{"compound": "triclinic Nb2LiO5", "space_group": "P-1", "method": "r²SCAN", "mass per unit volume [g/cc]": 5.17, "E_compound − E_competing phases [meV/atom]": 21, "E_coh [eV atom⁻¹]": 6.34}
{"compound": "tetragonal CoTl2F4", "space_group": "I4/mmm", "method": "r²SCAN", "mass per unit volume [g/cc]": 7.69, "E_compound − E_competing phases [meV/atom]": -4, "E_coh [eV atom⁻¹]": 3.84}